intermetallic La₃NiRu in Pmmn, No. 59 by r2SCAN -> E_f -0.21 eV per atom